Computed values

compound  symmetry  case  functional  remark  result
4H-silicon carbide  P63mc  Cl_{C}-Be_{Si} associate, 4H polytype, charge 0, spin 1/2, on the hexagonal site of C and the quasi-cubic site of Si, about C1 symmetry, nucleus: Si with 4 C at 1.88 to 1.89 Å and 1 Si at 2.63 Å, 2.63 Å from the atom with the most spin  DD-PBE0 on HSE06 geometries  rough, as it's sensitive to the k-mesh; the isotropic part lacks core polarization  ²⁹Si isotropic hyperfine coupling constant -39.3 MHz; ²⁹Si anisotropic HFCC A_aniso (A∥ = A_iso + 2A_aniso) -1.48 MHz
HF-modified α-MoO3(010) (7.0 molecules/nm² adsorbed on the bare surface)  -  removal of one surface atom as H2O(g), 1.29 nm² surface cell  HSE06//r2SCAN+rVV10  not checked against measurements; a rebuilt layer, which a real surface needn't reach; an upper bound; the slab may be too thin  E_rem, lowest value among the sites found, any ligands sourced from the surface 0.80 eV
ferroelectric Pca2_1 Hf0.5Zr0.5O2(001) film sandwiched between Ti-terminated TiN(111) electrodes under short-circuit conditions  -  8 cation planes thick, ordered alloy, rock-salt TiN strained to fit the film, abrupt single-domain model, polarization counted from cubic fluorite, polarized from bottom to top, with one added H atom in the bottom electrode, one per 79 Å², neutral cell  r2SCAN+rVV10  not checked against measurements; the film became distorted at an interface  formation energy of the inserted hydrogen atom relative to H2 at 0 K, uncorrected 1.97 eV; Bader electron transfer from the defect to the bottom electrode atoms -0.32; electron donation from the defect to the top electrode (TE) atoms by Bader partitioning -0.16; Bader charge of the added H -0.40 e; depth of the added H past the electrode's first metal plane 2.58 Å
reaction Ir(Me-amd)(CO)2* → Ir(CO)2* + Me-amd* on Ir(111) precovered with 23.0 B per nm²  -  1.61 nm² cell, Me-amd: N,N'-dimethylacetamidinate  harmonic transition-state theory on optB88-vdW//rev-vdW-DF2  the same calculation in rev-vdW-DF2 missed its lab check on clean surfaces' barriers; the layer has a lower arrangement that the search missed; the barrier may be far too high, as the path may not begin at the reactant's lowest pose; the search may have missed a lower arrangement of the layer; DFT didn't follow the whole path; may be too fast, as any rise to the separated fragments isn't counted  200 °C forward rate constant, log10(k/s⁻¹) -0.5; 300 °C forward rate constant, log10(k/s⁻¹) 1.9; 400 °C forward rate constant, log10(k/s⁻¹) 3.5; reactive sticking coefficient at 300 °C (log10) 0.0
tungsten  Im-3m  O_{i} defect, supercell, N_sites = 108  r²SCAN  not checked against measurements  stabilization energy relative to O sitting off-center in the W vacancy (positive if more stable, any replaced atom going to the bulk) 0.27 eV
surface-bound NO on aluminum-terminated Ni2Al3(10-11)  -  -  RPBE//rev-vdW-DF2  the same calculation in rev-vdW-DF2 missed its lab check  binding energy to the surface (negative if bound) -3.30 eV; energy of formation from NH3(g), H2O(g) and H2(g) 0.79 eV
CuAu-type In0.5Ga0.5As  -  Vac_{Ga}-S_{As} associate, In and Ga in alternate (001) planes (the real alloy is mostly random), charge -2, atom: S with 1 Ga at 2.35 Å and 2 In at 2.56 Å, part of the defect  HSE06 ΔSCF on r2SCAN geometries  such values missed their lab check, which had only other elements; one k-point can split like atoms by about 0.3 eV  ΔE_B(S 2p) relative to S_As (q = +1) -1.19 eV
Ag4 supported on trimethylsilylated α-cristobalite SiO2(101) with OSiMe3 and OH surface densities of 2.4 and 2.4 nm⁻², respectively  -  before reaction with the surface  HSE06+D3(BJ)//r2SCAN+rVV10  the same calculation in r2SCAN+rVV10 missed its lab check; may include a change of the surface itself; an atom lies within the surface; the flat form isn't level  heaped or upright minus flat-lying energy difference -0.04 eV
β-Si3N4(0001) with 6.0 NH2 and 6.0 NH per nm²  -  reaction N-H* + AlH3(NEtMe2) → N-AlH2(NEtMe2)* + H2 (first ligand exchange), 1.50 nm² cell  rev-vdW-DF2//r2SCAN+rVV10  not checked against measurements  reactant adsorption energy (negative if bound) -0.75 eV; energy of reaction ΔE_r (reactants and products both separated) -1.07 eV; reaction energy at the best site found, after byproduct desorption and relative to the separated reactants -1.12 eV; E(adsorbed products before desorption) − E(separated reactants) -0.78 eV
alpha-Al2O3  R-3c  N on O's site next to a vacancy of O, net spin 0 μB at charge +1 and 1 μB at charge 0  DD-r2SCAN  -  configuration coordinate displacement ΔQ for the +1/0 transition 1.89 amu^½ Å; max. atomic displacement, +1/0 0.20 Å
solid Re(C8H7)(CO)3 (C8H7 has SMILES C1=Cc2ccc[c-]2C1)  -  molecular solid crystallizing in P-1, primitive cell containing 2 formula units  r2SCAN-D4//rev-vdW-DF2  the same calculation in rev-vdW-DF2 missed its lab check on differences between like compounds; melting and decomposition are ignored; this method overstates metal-organics' vapor pressures, on average over tenfold; a very soft mode may overstate the entropy and pressure  log10 of the vapor pressure in Pa at 25 °C 0.2; log10 of the vapor pressure in Pa at 75 °C 2.6; log10 of the vapor pressure in Pa at 125 °C 4.3; temperature for a sublimation pressure of 1 Torr 337 K
tetragonal (P42/nmc) ZrO2 with Sc on 6.25% of the cation sites and H on 3.12% of the anion sites  -  stress-free, one quasi-random Zr30Sc2O62H2 cell  HSE06 on r2SCAN+rVV10 geometries  not checked against measurements  calculated E_gap (counting any defect levels) 5.34 eV
the reaction MoO2Br2* → MoOBr2* + O* on Si-terminated Mo3Si(110) precovered with 3.7 N(CH3)2 per nm²  -  1.35 nm² cell  harmonic transition-state theory on rev-vdW-DF2  this method missed its lab check on clean surfaces' barriers; the layer rearranges into a higher form than its reference, and a lower one may exist; the search may have missed a lower arrangement of the layer; may be too fast, as any rise to the separated fragments isn't counted  200 °C forward rate constant, log10(k/s⁻¹) 7.0; 300 °C forward rate constant, log10(k/s⁻¹) 8.1; 400 °C forward rate constant, log10(k/s⁻¹) 8.8; log10(s_r) at 300 °C, with s_r the reactive sticking coefficient without blocking by the layer 0.0
C_O-H complex near the a-HfO2/a-InGaZnO4 interface  -  6.1 Å deep in a-InGaZnO4, measured from interface 1  HISS  one site in one model; includes a wider rearrangement of the stack; an unsure charge correction; the passivant doesn't stay bonded at the defect; its depth differs with its charge; not checked against measurements  reaction energy of passivation with H2 as the atomic reservoir, E_F at midgap of amorphous InGaZnO4 (negative if exothermic) -1.83 eV
a-InGaZnO (In:Ga:Zn = 1:3:2)  -  O atom (neighbours Ga at 1.87 Å (which has 4 O), Ga at 1.95 Å (5 O), Zn at 1.96 Å (4 O)), quenched, defect-free, sample ID 6, 1 eV broadening applied, energy calibrant: measured ZnO peak  r2SCAN with half a core hole  not checked against measurements; a learned potential made the glass  peak absorption cross section at the oxygen K edge (1st peak out of 3) 1.14 Mb; σ_peak (O K-edge, 2nd of 3 peaks) 1.33 Mb; photoabsorption cross-section σ at the 3rd of 3 O K-edge peaks 0.99 Mb
non-crystalline ZnSnO3  -  reaction Sn-O + H2 → Sn-H + H-O of one molecule with one Sn-O bond, bond with min. E_TS among those tested  r2SCAN+rVV10  barely checked against measurements; a learned potential made the glass; probably about 0.2 eV too low, to judge by coupled cluster on molecules; the search is unsure in glasses with a metal; reducing the cations instead may be far more favourable; the molecule may have easier ways to react; the attacked bond doesn't fully break; a higher saddle may lie on the way  activation energy relative to the molecule's lowest-energy state next to the bond 0.44 eV
Al2O3 film on the In0.5Ga0.5As(110) substrate  -  Ga atom (bonded to 1 F at 1.92 Å and 3 As at 2.43 to 2.57 Å; bonded to the added F; 1.4 Å into the In0.5Ga0.5As from the interface) at an As dangling bond (backed by two Ga and one In) with added F (charge -2; 1.7 Å into the In0.5Ga0.5As from the interface) in a stack  r2SCAN ΔSCF on HSE06 geometries  atoms' shifts narrowly missed their lab check; one small model of the interface; the alloy is an ordered stand-in; the passivant doesn't stay bonded at the defect; the defect has rebonded away from its first site  Ga 2p binding energy shift referenced to the average in the interior of defect-free In0.5Ga0.5As -0.40 eV
amorphous Si4O5N2  -  reaction Si-O + H2 → Si-H + H-O of one molecule with one Si-O bond, at one 1.62 Å bond picked as typical, with the attacked Si bonded to 3 O and 1 N, and the leaving O to 2 Si at an angle of 124° to the bond  r2SCAN+rVV10  this method missed its lab check on reaction energies; a learned potential made the glass; the attacked bond doesn't fully break  Δ_rG at 25 °C and gas partial pressures of 1 bar each 2.58 eV; Δ_rG at 400 °C and gas partial pressures of 1 bar each 3.07 eV; Δ_rG at 900 °C and gas partial pressures of 1 bar each 3.72 eV
aqueous Ge-Si scission with OH⁻ as the etching species (GeH2(SiH3)-SiH3 cluster for SiGe)  -  direct path (no adduct), 1 extra explicit water, 1 M etchant  ωB97M-V/C-PCM//B3LYP-D4  this method missed its lab check; the change with temperature is unreliable; with so few waters the barrier may be far off; ωB97M-V's barriers for Ge and SiGe are far above those from measured etch rates  common logarithm of the transition-state theory (TST) rate per bond per second in 1 molar etchant at 80 °C -0.1
wurtzite beryllium oxide  -  Vac_{Be}-B_{Be} associate, charge -1, Cs symmetry, atom: the defect's B, with 4 O as neighbours  r²SCAN  -  Einstein wavenumber ν̃_E in the stiffest direction with the remaining atoms held fixed 955 cm⁻¹; Einstein-oscillator wavenumber ν̃_E for one atom vibrating along its second-stiffest axis in an otherwise rigid lattice 773 cm⁻¹; lowest vibrational wavenumber from the single-atom partial Hessian (all other atoms frozen) 765 cm⁻¹
ordered Hf0.5Zr0.5O2  Pc  La_{Hf}-F_{O} associate, polar orthorhombic phase, Hf and Zr in alternate (001) planes, charge +1, spin 1/2, on the O site with 1 Hf and 2 Zr at a mean 2.11 Å, about C1 symmetry, nucleus: Hf with 7 O at 2.02 to 2.27 Å, 2.1 Å from the atom with the most spin  HSE  a lower, rearranged state exists  Voronoi spin population of the atom -0.013 electrons; PAW-sphere s spin population of the atom -0.001 electrons; atomic d spin population ρ_d (PAW sphere) -0.012 electrons
bilayer of H-MoSeTe (Te-Mo-Se from the bottom) on H-MoSeTe (Se-Mo-Te from the bottom) in AbA BaB stacking  -  stacking listed bottom to top, anions in uppercase  rev-vdW-DF2  not checked against measurements  E_VBM − E_vac (top side) -5.650 eV; CB edge position vs. top vacuum level -4.590 eV
hafnium silicate  I41/amd  diffusion of interstitial palladium, path: the lowest for long-range travel along one line, charge 0  r²SCAN  not checked against measurements  lowest principal value of the migration dipole tensor, P_saddle − ⟨P_ground⟩ with the ground state averaged over its orientations (positive when it dilates the lattice) -3.1 eV; intermediate principal component of the activation elastic dipole, saddle point minus orientation-averaged ground state (positive if it expands the crystal) -1.3 eV; largest principal value of the saddle-point elastic dipole tensor relative to the orientationally averaged ground-state dipole tensor (positive for lattice expansion) 2.3 eV
monoclinic zirconia  P21/c  Mo_{Zr} defect, charge 0, spin 1, about C1 symmetry, nucleus: Zr with 7 O at 2.05 to 2.28 Å, 3.43 Å from the atom with the most spin  HSE  hardly checked against measurements for such a metal; the isotropic part is numerically unsure by about 3 MHz; the isotropic part lacks core polarization  smallest-magnitude principal value of the ⁹¹Zr hyperfine tensor -4.11 MHz; zirconium-91 principal hyperfine coupling (intermediate in magnitude) -4.65 MHz; A(⁹¹Zr) principal value (largest in magnitude) -5.67 MHz
non-crystalline GeS2  -  reaction S-S + HCl → S-Cl + H-S of one molecule with one S-S bond, at one 2.05 Å bond picked for a low transition state, with the attacked S bonded to 1 S and 1 Ge, and the leaving S to 1 S and 1 Ge at an angle of 100° to the bond, at the transition state  r2SCAN+rVV10  a learned potential made the glass; the highest of 2 saddles; the attacked bond doesn't fully break  QTAIM charge of the attacked S center -0.17 e; q_Bader(leaving S) -0.04 e; Bader charge of the molecule-derived Cl -0.55 e; net Bader charge on the transferring H 0.05 e
nickel  Fm-3m  freestanding [100]-oriented nanowire, 0.59 nm in diameter,, 9 atoms per unit cell, T = 300 K, transport along the wire axis  RPBE on rescaled PBEsol geometries  not checked against measurements  ballistic conductance 4.37 G₀; area-normalized ballistic conductance 1.19 ×10¹⁵ S/m²; per-area ballistic conductance ratio (G/A)/(G/A)_bulk 0.676; bulk-normalized conductivity (CRTA, same τ as bulk) 0.736; relative contribution of the majority spin channel to the total ballistic conductance 46 %
rutile titanium dioxide  P42/mnm  Zn_{Ti} defect, q = -1, S = 1/2, approximate Cs symmetry  r2SCAN on HSE06 geometries  this charge is never the stable one  integrated spin density summed over all O sites 1.07 electrons; integrated spin density summed over all Ti sites -0.07 electrons; integrated spin density summed over all Zn sites 0.00 electrons
silicon  Fd-3m  90° Shockley partial dislocation with an Ca interstitial, Burgers vector 1/6⟨112⟩, line along ⟨110⟩, glide plane (111), core structure: glide set, with the double-period reconstruction, one defect per 15.4 Å of line  HSE06 on r2SCAN geometries  the same calculation in r2SCAN missed its lab check  defect–dislocation binding energy at E_F = E_V + 0.09 eV, positive for attraction 2.03 eV; defect–dislocation binding energy at E_F = E_V + 0.97 eV, positive for attraction 2.07 eV
a single Co adatom on Al(111) with In in a quarter of its top layer  -  -  transition-state theory on PBEsol with r2SCAN+rVV10's prefactor  not checked against measurements; the adatom is metastable, as it's lower once it enters or rearranges the surface; functionals disagree on its spin; the added element's arrangement is assumed; the prefactor is assumed, and may be tenfold off  exchange rate per path with a surface atom at 25 °C 3.3e+06 s⁻¹; exchange rate per path with a surface atom at 100 °C 5.4e+07 s⁻¹; exchange rate per path with a surface atom at 250 °C 1.3e+09 s⁻¹; exchange rate per path with a surface atom at 400 °C 7.6e+09 s⁻¹
reaction Mo(NH3)Cp2* → Mo(NH2)Cp2* + H* on Mo/N-terminated β-Mo2N(001)  -  -  r2SCAN+rVV10//rev-vdW-DF2  the same calculation in rev-vdW-DF2 missed its lab check; an adsorbate's ring lies on the surface, and has nearly left its metal  activation barrier relative to the adsorbed reactant 0.78 eV
nickel on the Sc sublattice at the Σ5 (310)[001] symmetric tilt grain boundary in L1₂-ordered Al3Sc  -  number of solute atoms per unit GB area = 1.89 nm⁻²  r2SCAN + Landauer transport  this method missed its lab check on pure metals' clean boundaries; may not be converged  segregation-induced change in GB specific resistance 0.42 fΩ m²; areal resistance 2.21 fΩ m²; 1 − T̄ (T̄ = mean electron transmission probability) 56.1 %; ballistic Landauer conductance per unit area 0.2538 ×10¹⁵ S/m²
zinc-blende Ge0.5Si0.5  F-43m  Mg_{Ge} defect, ordered structure, neutral charge state, 2 unpaired electrons  HSE06 (partly with r2SCAN force constants) + T-matrix  not checked against measurements; leaves out scattering by the defect's spin or reorientation; the change in the bonds probably reaches beyond the atoms calculated; rough, as its electronic state depends on the k-points; the real, disordered material conducts heat much less well  lowest frequency of resonant phonon scattering, identified from phase shifts, sharp or broad 2.4 THz